Compound	Symmetry	Method	Cell volume per atom [Å^3/atom]
Cd3Zn2S3Te2	I-4m2	r2SCAN	26.5
MoPd4	R-3m	r2SCAN	15.0